{"formula": "MnPd₇", "sg": "Fm3̄m", "xc": "r2SCAN meta-GGA", "ΔE_f [eV per atom]": -0.20}